formula  space group  method  formation energy [eV/atom]
molybdenum nickel boride MoNiB2  Pnma  r2SCAN meta-GGA  -0.42
CuAu3Ga3AlTe8  P-4  r2SCAN meta-GGA  -0.30
Na6Cu3ZrTi2O12  C2/m  r2SCAN meta-GGA  -2.17
vanadium molybdenum oxide V2Mo3O14  P1  r²SCAN+U  -2.02